{"formula": "β-Ga2O3", "sg": "C2/m", "case": "Ca on Ga's site next to Cl on O's site, charge 0, on the Ga site with 6 O at 1.94 to 2.07 Å and the O site with 3 Ga at 1.84 to 1.94 Å", "xc": "r2SCAN", "Bader charge of O (one atom 3.4 Å from the defect's centre) [e]": -1.32, "Bader charge of Ga (one atom 3.7 Å from the defect's centre) [e]": 1.91, "Bader charge of O (mean over 2 atoms 3.8 Å from the defect's centre) [e]": -1.29, "Bader charge of O (mean over 2 atoms 3.9 Å from the defect's centre) [e]": -1.30}
{"formula": "non-polar orthorhombic (Pbcn) HfO2 with La on 6.25% of the cation sites and Ta on 6.25% of the cation sites", "case": "clamped to the polar phase's (001) plane at -2% biaxial strain, in its own lowest orientation, one quasi-random Hf28La2Ta2O64 cell", "xc": "r²SCAN+rVV10", "mean Bader charge of La [e]": 2.17, "mean Bader charge of Hf [e]": 2.73, "mean Bader charge of Ta [e]": 3.04, "mean Bader charge of O [e]": -1.36}
{"formula": "SiH2(NHtBu)2 adsorbed on hydroxylated bixbyite In2O3(111), with 3.4 bridging OH per nm²", "case": "coverage 0.56 per nm², intact", "xc": "RPBE-D3//r²SCAN+rVV10", "remark": "not checked against measurements; at best metastable, as a reacted form is lower in r2SCAN+rVV10", "adsorption energy (negative if bound) [eV]": -1.26}
{"formula": "OH⁻-mediated In–P bond scission in the InP model cluster In(OH)2(H2O)-PH2 in water", "case": "hydrolysis, alternative to the lowest path located, +4 explicit H2O, 1 M etchant", "xc": "ωB97M-V/C-PCM//B3LYP-D4", "remark": "this method missed its lab check; the metal has fewer neighbors than in many solids, so may react far more easily than its film; the metal may hold too few waters; ωB97M-V's barriers on metals are below measured ones", "Gibbs energy barrier at 25 °C (largest rise from the reactants or any minimum reached first) [kJ/mol]": 130.4}
{"formula": "pristine molybdenum (110) substrate", "case": "C atom (bonded to 3 H and N; one of 6 alike) of intact adsorbed HfCp(NMe2)3, 0.89 nm⁻² coverage", "xc": "PBEsol ΔSCF on r²SCAN+rVV10 geometries", "remark": "not checked against measurements; partly dissociated, with a bond stretched by over 18%; the hole is probably overscreened in this small cell; a charge-transfer final state, so the main line may lie higher", "core-level C 1s binding-energy shift (relative to C bonded to 3 H and N in gaseous HfCp(NMe2)3, after adding the adsorbate-free surface's work function) [eV]": 0.05}
{"formula": "4-atom Co cluster on the bare α-MoO3(010) surface", "case": "no reaction with the surface", "xc": "rev-vdW-DF2", "remark": "the same calculation in r2SCAN+rVV10 missed its lab check; may include a change of the surface itself; an atom lies within the surface; the flat form isn't level", "energy of the heaped or upright form less the flat-lying form [eV]": 0.35}
{"formula": "S_O near the interface of monolayer MoS2 capped with amorphous Al2O3", "case": "interface 1, depth 1.4 Å into a-Al2O3, 3 aluminum neighbors", "xc": "r²SCAN+rVV10", "remark": "one site in one model; shallow levels aren't counted", "stable charge across the gap of monolayer MoS2 [e]": 0.00}
{"formula": "gaseous RuO(CH3O)F3", "xc": "ωB97X-D3(BJ)", "dipole moment [D]": 3.63}
{"formula": "O diffusion along the (11-21)[1-100] symmetric tilt grain boundary in hcp Ti", "xc": "PBEsol", "remark": "the same calculation in r2SCAN missed its lab check", "energy of the substitutional O above the most stable state of O there [eV]": 2.15, "energy of the interstitial O above the most stable state of O there [eV]": 0.00}
{"formula": "decomposition of adsorbed IrCl(CO)3 to adsorbed IrCl(CO)2 and adsorbed CO on Ir(111) with 21.3 preadsorbed B atoms per nm²", "case": "slab area 1.03 × 10⁻¹⁴ cm² per cell", "xc": "harmonic transition-state theory on r²SCAN+rVV10//rev-vdW-DF2", "remark": "the same calculation in rev-vdW-DF2 missed its lab check on clean surfaces' barriers; the surface itself rearranges; an adsorbed state may be short-lived; the barrier may be too high, as the path starts above the reactants' lowest state; the search may have missed a lower arrangement of the layer; may be too fast, as any rise to the separated fragments isn't counted", "log10 of the forward rate constant in s⁻¹ (200 °C)": 4.3, "log10 of the forward rate constant in s⁻¹ (300 °C)": 6.4, "log10 of the forward rate constant in s⁻¹ (400 °C)": 7.8}
{"formula": "GaP(001)-(2×2):H", "case": "reaction Si2H6(g) + H* → SiH3* + SiH4(g) (exchange with a surface group; the molecule's Si atom bonds to the surface group's H atom, and the rest of the molecule stays on the surface) at a surface P atom, one H per dimer, 1.18 nm² cell", "xc": "r²SCAN+rVV10", "zero-point correction to the activation barrier (from the adsorbed state) [eV]": -0.11, "zero-point correction to the transition-state energy (relative to the separated reactants) [eV]": -0.08, "zero-point correction to the adsorption energy before reaction [eV]": 0.03, "zero-point correction to the reaction energy (from the separated reactants to the separated products) [eV]": -0.03}
{"formula": "a-In–Ga–Zn–O with cation ratio In:Ga:Zn = 4:1:1", "case": "O atom (bonded to 4 In at 2.19 to 2.28 Å), pristine, quenched model 5", "xc": "r²SCAN with semicore states", "remark": "such values missed their lab check; a learned potential made the glass; the sign means little, as η is near 1", "quadrupole coupling C_Q of ¹⁷O [MHz]": 2.17}
{"formula": "the reaction HI* → H* + I* on Al/Rh-terminated RhAl(110) precovered with 4.9 I per nm²", "case": "1.01 nm² cell", "xc": "rev-vdW-DF2", "remark": "not checked against measurements; an adsorbed state may be short-lived", "reaction energy (each species adsorbed separately) [eV]": -1.10}
{"formula": "amorphous gallium zinc oxide with an atomic Ga:Zn ratio of 1:5", "case": "O atom (bonded to 1 Ga and 2 Zn; 3.38 Å from the defect) at interstitial H (charge -1; as H on metal; nearest metals Zn at 1.6 Å, Zn at 1.7 Å, Zn at 2.5 Å, Zn at 3.0 Å and Ga at 3.0 Å)", "xc": "r2SCAN", "remark": "such values missed their lab check; a learned potential made the glass; usually not the lowest form at this charge; includes a lasting rearrangement of the glass", "quadrupole coupling C_Q of ¹⁷O [MHz]": 4.17, "field-gradient asymmetry η": 0.23}
{"formula": "reaction Rh(CH2CHCHCH2)(Cp)* + O* → Rh(CH2CHCHCH2)* + cyclo[CH(O)CHCHCHCH]* on Rh(111)", "xc": "harmonic transition-state theory on rev-vdW-DF2", "remark": "this method missed its lab check on barriers; an adsorbate's ring lies on the surface, and has nearly left its metal; a lower path, on which other bonds change too, may exist; only an estimate, as no saddle converged", "log10 of the forward rate constant in s⁻¹ (200 °C, per site at unit coverages)": -3.4, "log10 of the forward rate constant in s⁻¹ (300 °C, per site at unit coverages)": -0.6, "log10 of the forward rate constant in s⁻¹ (400 °C, per site at unit coverages)": 1.3}
{"formula": "zinc-blende aluminium antimonide", "case": "carbon-for-aluminum substitution, 1×10²⁰ cm⁻³ of defects in the -1 charge state, neglecting phonon-carrier scattering", "xc": "r²SCAN + T-matrix and Boltzmann transport", "remark": "this method missed its lab check on dopants that give free carriers; the defect's scattering is probably a little low", "lattice thermal conductivity at 300 K (with only the defect's force-constant change) [W/(m K)]": 32.0}
{"formula": "SiH3N(CH3)2 on δ-Ni2Si(100) in the b < a < c setting, Ni-terminated, precovered with CO (5.7 nm⁻²)", "case": "slab area 1.05 × 10⁻¹⁴ cm² per cell", "xc": "rev-vdW-DF2", "remark": "the layer rearranges into a higher form than its reference, and a lower one may exist; an adsorbed state may be short-lived; it may split as it lands", "net Bader charge on the adsorbate [e]": 0.09, "work function change on adsorption [eV]": -0.55, "highest harmonic wavenumber of the adsorbate [cm-1]": 3006}
{"formula": "the reaction SiCl4* → SiCl3* + Cl* on Co/Si-terminated CoSi(100) precovered with 3.4 PF3 per nm²", "case": "1.17 nm² cell", "xc": "harmonic transition-state theory on r²SCAN+rVV10//rev-vdW-DF2", "remark": "the same calculation in rev-vdW-DF2 missed its lab check on clean surfaces' barriers; DFT didn't follow the whole path; the slab's lower magnetic state isn't used; may be too fast, as any rise to the separated fragments isn't counted", "log10 of the forward rate constant in s⁻¹ (200 °C)": 7.2, "log10 of the forward rate constant in s⁻¹ (300 °C)": 8.0, "log10 of the forward rate constant in s⁻¹ (400 °C)": 8.6}
{"formula": "HfZrO4", "sg": "Pc", "case": "Fe on Hf's site, net spin 4 μB at charge +2 and 5 μB at charge +1, in a metastable form at charge +2", "xc": "r2SCAN", "remark": "the same atoms are lower as another defect; may be a broken-symmetry spin state; the spin is unsure; a lower electronic state was found; from an extrapolated curve; such values missed their lab check", "relaxation energy (charge +2, from the geometry of charge +1) [eV]": 1.04, "Huang Rhys factor (charge +2, from the geometry of charge +1)": 24}
{"formula": "single chromium adatom at the B-type step edge, with its triangular microfacet, on ruthenium (0001)", "xc": "transition-state theory on RPBE with PBEsol's prefactor", "remark": "the same calculation in r2SCAN+rVV10 missed its lab check on barriers; functionals disagree on its spin", "rate per path of hopping along the step's foot (25 °C) [s⁻¹]": 5.9e+08, "rate per path of hopping along the step's foot (100 °C) [s⁻¹]": 2.7e+09, "rate per path of hopping along the step's foot (250 °C) [s⁻¹]": 1.5e+10, "rate per path of hopping along the step's foot (400 °C) [s⁻¹]": 4e+10}
{"formula": "hydrogen-passivated Si(100)-2×1 surface with one H bonded to each dimer Si atom", "case": "reaction Si-H* + SiH2(NEt2)2 → Si-NEt2* + SiH3(NEt2) (ligand's swap with surface hydrogen), simulation box cross-sectional area: 1.18 nm2", "xc": "HSE06-D3(BJ)//r²SCAN+rVV10", "remark": "its k-points omit Γ, so the gap may be too wide", "computed gap of the thin slab with its surface states (before the step) [eV]": 2.12, "highest occupied level of the slab (before the step, relative to vacuum) [eV]": -5.50, "lowest unoccupied level of the slab (before the step, relative to vacuum) [eV]": -3.38, "computed gap of the thin slab with its surface states (after the step, with any gaseous product gone) [eV]": 2.07, "highest occupied level of the slab (after the step, with any gaseous product gone, relative to vacuum) [eV]": -5.14, "lowest unoccupied level of the slab (after the step, with any gaseous product gone, relative to vacuum) [eV]": -3.07}
{"formula": "N2 on GaN(0001) with 75% of top Ga sites capped by OH and 25% by H2O", "case": "not dissociated, surface concentration 0.95E14 cm-2", "xc": "RPBE-D3//r²SCAN+rVV10", "remark": "not checked against measurements; the slab has an unscreened polarization field; the surface is metastable, as it has a lower form", "adsorption energy (negative if bound) [eV]": -0.12}
{"formula": "α-cristobalite SiO2(101) with 4.9 single silanols per nm²", "case": "Hf atom (in a molecule with no bond to the surface; bonded to 2 Cl and 10 C) of intact adsorbed HfCp2Cl2, coverage 0.61 per nm²", "xc": "r²SCAN on r²SCAN+rVV10 geometries", "Bader charge of Hf (ground state) [e]": 2.19, "Bader charge of Hf (with the core hole, counting its charge) [e]": 2.08, "adsorbate's gain of Bader electrons with the core hole (which overstates the charge transfer)": 0.06}
{"formula": "a-In–Ga–Zn–O with cation ratio In:Ga:Zn = 1:4:1", "case": "O atom (bonded to 2 Ga and 1 Zn; to 1 In, 2 Ga and 1 Zn without the defect; 3.51 Å from the defect) at interstitial H (charge -1; as a hydroxyl; nearest metals Ga at 2.5 Å, Zn at 2.5 Å, Ga at 2.5 Å, Ga at 2.5 Å and Ga at 2.7 Å)", "xc": "HSE06 on r²SCAN geometries", "remark": "such values missed their lab check; a learned potential made the glass; metals trap two of the electrons, and in HSE06 such forms are almost never as stable as charge +1; includes a lasting rearrangement of the glass", "quadrupole coupling C_Q of ¹⁷O [MHz]": 4.78}